DFT results

With DD-PBE0 on HSE06 geometries, we obtain for the C–C complex (C_{Si}–C_{i}) in 4H-SiC (space group #186) (4H polytype, charge +1, spin 1/2, on the quasi-cubic site of Si, about Cs symmetry, nucleus: C with 3 C at 1.40 to 1.52 Å, part of the defect and with the most spin) an isotropic ¹³C hyperfine coupling constant of 97.6 MHz, a ¹³C anisotropic hyperfine parameter b (A∥ = a + 2b) of 62.0 MHz and an atomic spin population (Voronoi partitioning) of 0.570 electrons.
With PBEsol on HSE06 geometries, we obtain for a Mo substitutional (MoC) in diamond (C) (charge -1, spin 1/2, about D2d symmetry, nucleus: C with 4 C at 1.50 to 1.56 Å, 2.57 Å from the atom with the most spin, mean of 4 alike) an isotropic ¹³C hyperfine coupling constant of 53.3 MHz, a ¹³C anisotropic hyperfine parameter b (A∥ = a + 2b) of 2.23 MHz and an atomic spin population (Voronoi partitioning) of 0.022 electrons.